Calculations on HfZrN2O (I4mm) (+1% uniaxial deformation along [110]) with DFT (PBEsol) yield a volume of 17.5 Å³/atom.
With HISS, we obtain for SrAuGa2Sn (Imm2) a density of states within about 0.2 eV of the Fermi level of 0.256 states/eV per atom.
With HSE06+D3(BJ), we obtain for Sn4S5Se3 (Pm) (remark: doubtful) a mean electron mass of 0.33 m_e.
Calculations on AlIn3PAsSb2 (Cm) with DFT (PBEsol) yield a longitudinal speed of sound in a polycrystal of 4.134 km/s, a transverse speed of sound in a polycrystal of 2.244 km/s and an elastic Debye temperature of 242.6 K.
With r2SCAN meta-GGA, we obtain for CaGeO3 perovskite (Pnma) (-2.25% biaxial strain parallel to (100)) (remark: without LO-TO splitting) a top optical phonon of 828 cm-1.
With MS-PBEl, we obtain for NbCr2Si (Ama2) a calculated band gap of 0.00 eV.
With r2SCAN meta-GGA, we obtain for Ba4Ca2HfO8 (I4/mmm) an energy of formation of -3.00 eV/atom.
Calculations on RaSrF2 (R-3m) with DFT (PBEsol) yield a calculated band gap of 0.00 eV.
Calculations on Ru2Pt (C2/c) with DFT-LDA yield a density of states within about 0.2 eV of the Fermi level of 1.054 states/eV per atom.
Calculations on MgZn5Se4Te2 (P3m1) with DFT (PBEsol) yield a bulk modulus of 55 GPa.
With r2SCAN meta-GGA, we obtain for ScO2 (P-1) (+2% uniaxial strain along [001]) a lowest optical phonon at the zone centre (negative if imaginary) of 81.36 cm⁻¹.
With DFT (PBEsol), we obtain for TiRh4Zn2Ga (P4/mmm) (remark: without LO-TO splitting) a top optical phonon of 288 cm-1.